First-principles data

constrained RPA (on r2SCAN's bands without spin) predicts that perovskite CoKF$_{3}$ in Pm$\bar{3}$m, No. 221 (bands: r2scan) has a Hubbard parameter U of the frontier d bands in the constrained random-phase approximation of 8.6 eV, a J$_{H}$ (cRPA, frontier d bands) of 0.66 eV, a frontier d-band interaction-to-bandwidth ratio U/W (cRPA) of 2.71 and a ratio of the intersite electron-transfer energy cost to the hopping-induced orbital broadening of 5.60.